one-shot HSE06 on r²SCAN+rVV10 orbitals and geometries run on vacuum-separated Hf0.5Zr0.5O2 (101) slab containing 6 cation planes and constructed from the tetragonal structure (space group P42/nmc), indexed on a 3.6 × 3.6 × 5.2 Å cell, Hf and Zr in alternate planes, with 2 H2O taken up on each face, doped with 1 Ge for Hf per 45 Å² cell, dopants in the outermost cation layer at the face with the higher vacuum level before doping (remark: the same calculation in r2SCAN+rVV10 missed its lab check) finished: segregation energy from the film's middle (negative if favorable) = -0.322 eV per Ge